Calculated properties

CGa2V3 [P4132, #213] by r²SCAN => average Bader charge of V 0.98 e, average Bader charge of Ga -0.57 e, average Bader charge of C -1.82 e
CaMgSrZn [F-43m, #216] by r²SCAN => average Bader charge of Sr 1.17 e, average Bader charge of Ca 1.23 e, average Bader charge of Mg -0.87 e, average Bader charge of Zn -1.53 e
AgGe3La2Ni4 [P-4m2, #115] by r²SCAN => average Bader charge of La 1.56 e, average Bader charge of Ni -0.37 e, average Bader charge of Ag -0.34 e, average Bader charge of Ge -0.44 e
F4Hg2Pu [C2/m, #12] by r2SCAN+U => average Bader charge of Hg 0.25 e, average Bader charge of Pu 2.55 e, average Bader charge of F -0.76 e
Ga2Pt2Sr [I4/mmm, #139] by r²SCAN => average Bader charge of Sr 1.40 e, average Bader charge of Pt -0.92 e, average Bader charge of Ga 0.22 e
As2MgO8Zn2 [P21/c, #14] by r²SCAN => average Bader charge of Mg 1.79 e, average Bader charge of Zn 1.39 e, average Bader charge of As 2.85 e, average Bader charge of O -1.29 e
GeHf [P63/mmc, #194] by r²SCAN => average Bader charge of Hf 1.56 e, average Bader charge of Ge -1.56 e
As3CuNa3 [C2/m, #12] by r²SCAN => average Bader charge of Na 0.82 e, average Bader charge of Cu 0.07 e, average Bader charge of As -0.85 e
Li3Nb4O12V [P1, #1] by r2SCAN+U => average Bader charge of Li 0.91 e, average Bader charge of Nb 2.77 e, average Bader charge of V 1.62 e, average Bader charge of O -1.29 e
Cl5FK6 [C2/m, #12] by r2SCAN+rVV10 => average Bader charge of K 0.85 e, average Bader charge of Cl -0.84 e, average Bader charge of F -0.89 e
Ag2CuMg3Y3 [P-62m, #189] by r²SCAN => average Bader charge of Y 1.54 e, average Bader charge of Mg 1.22 e, average Bader charge of Cu -3.13 e, average Bader charge of Ag -2.57 e
C4H17N8O4PS2 [P-1, #2] by r2SCAN+rVV10 => average Bader charge of C 1.32 e, average Bader charge of H 0.46 e, average Bader charge of P 3.66 e, average Bader charge of O -1.47 e, average Bader charge of N -1.34 e, average Bader charge of S -0.04 e
Ca2InRhSr [P4/mmm, #123] by r²SCAN => average Bader charge of Sr 1.05 e, average Bader charge of Ca 1.16 e, average Bader charge of Rh -2.13 e, average Bader charge of In -0.98 e
Ba2MgO3 [C2/c, #15] by r²SCAN => average Bader charge of Ba 1.49 e, average Bader charge of Mg 1.71 e, average Bader charge of O -1.57 e
Ti4RhIn3 [P4/mmm] by r²SCAN => average Bader charge of Ti 1.01 e, average Bader charge of Rh -1.55 e, average Bader charge of In -0.84 e
Sb8Te9 [R-3m] by r2SCAN+rVV10 => average Bader charge of Sb 0.45 e, average Bader charge of Te -0.40 e